First-principles data

crystal, symmetry, case, theory, remark, result
c-silicon, -, "defect pair of chromium at an interstitial site and a substitutional gold dopant, charge-state-specific ground-state geometry", DD-r2SCAN, -, lowest eigenvalue of the elastic dipole tensor in charge state 0 (positive for lattice expansion) 2.6 eV; second-largest principal component of the elastic dipole tensor for charge state 0 (positive if the defect expands the lattice) 2.6 eV; maximum eigenvalue of the elastic dipole tensor Pij for q = 0 (positive = expansive) 12.2 eV
wurtzite gallium(III) nitride, "P63mc, No. 186", "defect pair of an iron-for-gallium substitution and an arsenic-for-nitrogen substitution, charge-state-specific ground-state geometry", DFT-HSE06, not checked against measurements, "algebraically smallest eigenvalue of Pij, the elastic dipole tensor, in the +1 charge state with EF at the valence-band edge (positive if the crystal expands) 11.0 eV; intermediate principal component of the defect elastic dipole in charge state +1, Fermi energy at the valence-band maximum, positive for a defect that expands the host 24.1 eV; highest principal component of the elastic dipole tensor, P_max (charge state +1, Fermi level at the valence band maximum, positive for expansion of the host) 24.1 eV"
wurtzite aluminum nitride, "P63mc, No. 186", "defect pair of a silicon-for-aluminum substitution and a lithium-for-aluminum substitution, charge-state-specific ground-state geometry", DD-r2SCAN, the spin is unsure; not checked against measurements, "algebraically smallest eigenvalue of Pij, the elastic dipole tensor, in the +1 charge state with EF at the valence-band edge (positive if the crystal expands) -2.9 eV; intermediate principal component of the defect elastic dipole in charge state +1, Fermi energy at the valence-band maximum, positive for a defect that expands the host 0.7 eV; highest principal component of the elastic dipole tensor, P_max (charge state +1, Fermi level at the valence band maximum, positive for expansion of the host) 5.3 eV"
4H-silicon carbide, -, "defect pair of a vanadium-for-silicon substitution and a chlorine-for-carbon substitution, charge-state-specific ground-state geometry", DFT-HSE06, the spin is unsure; not checked against measurements, "algebraically smallest eigenvalue of Pij, the elastic dipole tensor, in the +1 charge state with EF at the valence-band edge (positive if the crystal expands) 9.7 eV; intermediate principal component of the defect elastic dipole in charge state +1, Fermi energy at the valence-band maximum, positive for a defect that expands the host 26.9 eV; highest principal component of the elastic dipole tensor, P_max (charge state +1, Fermi level at the valence band maximum, positive for expansion of the host) 28.7 eV"